r²SCAN gives La2RhIrGa (P4/nmm) an Ir 5d orbital occupancy per atom of 8.1, a band center ε_5d − E$_{F}$ of occupied Ir states of -2.25 eV, a Ga 4s orbital occupancy per atom of 1.2, a band center ε_4s − E$_{F}$ of occupied Ga states of -6.61 eV, a Ga 4p orbital occupancy per atom of 2.1 and a band center ε_4p − E$_{F}$ of occupied Ga states of -2.36 eV.
r2SCAN+U gives MnO$_{6}$PuSr (P-31c, no. 163) an O 2p orbital occupancy per atom of 4.7 and a VBM-referenced center of mass of the occupied O 2p partial DOS of -2.70 eV.